Computed values

Compound  Symmetry  Case  Functional  Calculated smallest valence-to-conduction band gap at the same k-point [eV]
Ge13Si  R3m  biaxially strained by +3% in the (10-10) plane, cell otherwise fixed  PBEsol0  0.701